First-principles data

DFT-PBE run on beta-gallium oxide in C2/m, no. 12 finished: a = 12.46 Å, unit cell dimension b = 3.083 Å, c-axis lattice parameter = 5.877 Å; vs measured: a = 4.982, c = 13.433 Å (298 K, on the paper's own axes)
DFT-PBE run on tungsten diphosphide (WP2) in Cmc2_1, no. 36, (010) face, d_slab = 5.6 Å finished: mean distance to the closest neighbouring atom = 2.319 Å, slab thickness between the outermost nuclei = 4.612 Å, separation of the closest pair of atoms = 2.240 Å
DFT-PBEsol run on strontium disilicide (SrSi2) in R-3m, no. 166, (11-20) face, d_slab = 5.8 Å finished: surface energy per unit area = 0.86 J/m^2
rev-vdW-DF2 run on Sn3GeSe4 in Cm, sheet, 1 layer finished: mean distance to the closest neighbouring atom = 2.754 Å, z_max − z_min of the atomic positions = 6.748 Å, a = 7.166 Å, unit cell dimension b = 7.179 Å
DFT-PBEsol run on R-niobium pentoxide, (100) face, d_slab = 6.5 Å finished: electron affinity = 3.84 eV; vs measured: Nb2O5 (phase not stated): electron affinity = 4.25 eV (from conduction band minimum versus vacuum)
PBE+D3(BJ) run on BiSb5Te9 in P1, neutral Bi-on-Sb antisite (site 4 of 5), 30-atom cell, from the pure elements finished: E_form = -0.25 eV
MACE-MPA-0+D3(BJ) (machine-learned potential) run on ordered BaSe1.5S0.5 in Pc, no. 7 finished: bulk modulus = 36 GPa
r2SCAN+D3(BJ) run on NbWMo2Se8 in Pmm2, no. 25, As_Se defect (site 1 of 4), substituted fraction x = 1/16 finished: a = 3.343 Å, unit cell dimension b = 12.88 Å, c-axis lattice parameter = 5.787 Å, average of the 3 shortest interatomic distances from the doping site = 2.552 Å, change in average atomic volume = -0.158 %
BLYP run on CdGa4As4Se in Cm, no. 8, Zn_Ga defect (site 2 of 4), substituted fraction x = 1/12 (remark: doubtful: it includes the strain energy of another functional's geometry) finished: substitution energy E_sub = 0.60 eV
DFT-PBE run on ReSTe in F-43m, no. 216, (001) face, d_slab = 10.2 Å finished: surface energy per unit area = 0.50 J/m^2
DFT-PBE run on gamma-CuBr in F-43m, (110) surface, 12.1 Å film finished: surface energy per unit area = -0.11 J/m^2
DFT-PBE run on B2 cobalt aluminide, Ni_Co defect, dopant: Ni, 6.25% (remark: doubtful) finished: DOS within ~0.4 eV of E_F = 0.475 states/eV per atom
DFT-r2SCAN run on In3Te4 in R-3m, no. 166, Se_Te defect (3-fold site), substituted fraction x = 1/16 (remark: doubtful: it includes the strain energy of another functional's geometry) finished: substitution energy E_sub = -0.35 eV
r2SCAN+D4 run on In2Ga4P3Sb3 in Pmm2, no. 25 finished: DOS within ~0.4 eV of E_F = 0.027 states/eV per atom
DFT-PBEsol run on PtPdSi in F-43m, no. 216, (110) face, d_slab = 8.1 Å finished: DOS within ~0.2 eV of E_F = 0.465 states/eV per atom
DFT-r2SCAN run on Ni3In2S2 in R-3m, no. 166, V_Ni× defect, 28-site supercell, all Δμ = 0 relative to the elemental phases finished: E_form = 0.72 eV
PBE+D3(BJ) run on MoSSe in P3m1, no. 156, V_Se× defect (site 4 of 4), 36-site supercell, all Δμ = 0 relative to the elemental phases finished: E_form = 2.79 eV
DFT (LDA) run on ordered GaP0.5As0.5 in P3m1, no. 156, (11-20) face, d_slab = 7.8 Å (remark: doubtful: it includes the strain energy of another functional's geometry) finished: surface energy per unit area = 0.76 J/m^2
DFT-r2SCAN run on Ti2Ag in I4/mmm, no. 139 finished: DOS within ~0.4 eV of E_F = 0.678 states/eV per atom
r2SCAN+D3(BJ) run on Mo3WS4Se4 in R3m, Sb substituting for Se (next to 3 Mo), 1 in 8 finished: substitution energy E_sub = 2.10 eV
DFT-r2SCAN run on Ge in Ia-3, (110) surface, 9.8 Å film, hydrogen-capped finished: ionisation energy = 4.40 eV
DFT-PBEsol run on HfZrCu in I4mm, no. 107 finished: elastic tensor component C13 = 101.2 GPa, elastic tensor component C33 = 166.2 GPa, elastic tensor component C44 = 72.57 GPa, Poisson's ratio ν_H in the Hill approximation = 0.307, longitudinal acoustic velocity (polycrystalline average) = 4.441 km/s, polycrystalline transverse sound velocity = 2.342 km/s
EAM (force field) run on iron platinum (FePt) in R-3m, no. 166, (11-20) face, d_slab = 9.4 Å finished: surface energy per unit area = 2.83 J/m^2
DFT-PBEsol run on dolomite-type BaB2TiO6 in R-3, Zr substituting for Ti, 1 in 4 finished: substitution energy E_sub = -1.04 eV
DFT-PBE run on silver (Ag) in C2/m, no. 12, (100) face, d_slab = 10.3 Å finished: surface energy per unit area = 0.87 J/m^2; vs measured: Ag (Fm-3m): mean surface energy = 1.14 J/m² (crystal-vapor)
PBE0@PBE run on alpha-quartz BeF2 in P3121, (0001) surface, 7.0 Å film finished: ionisation energy = 11.98 eV
revPBE run on PdNiSi2 in Pmn2_1, no. 31, (100) face, d_slab = 10.2 Å (remark: doubtful: it includes the strain energy of another functional's geometry) finished: surface energy per unit area = 1.55 J/m^2
DFT-r2SCAN run on Sn2Si2Ge3C in Cm, no. 8, (010) face, d_slab = 3.9 Å finished: WF = 4.65 eV
PBEsol+D3 run on Bi3SbTe6 in Cm, sheet, 1 layer finished: ionisation energy = 5.08 eV
r2SCAN+D3(BJ)-ATM run on magnesium sulfide (MgS) in P6_3mc, no. 186, V_Mg× defect (site 3 of 4), cell size N_atoms = 64 finished: total magnetization of the cell = 2 μB, largest local magnetic moment (spin contribution) = 0.412 μB
DFT-r2SCAN run on Pd4Sb4TeSe3 in R3, no. 146 finished: crystallographic density D_x = 7.906 g/cc, mean distance to the closest neighbouring atom = 2.663 Å, a = 9.129 Å, c-axis lattice parameter = 11.15 Å, average distance from Se to its 4 nearest neighbors = 2.678 Å, average distance from Te to its 4 nearest neighbors = 2.732 Å
PET-OMAD-S+D3(BJ) (machine-learned potential) run on ordered InP0.5As0.5 in R3m, no. 160, (11-20) face, d_slab = 4.2 Å finished: surface energy per unit area = 0.75 J/m^2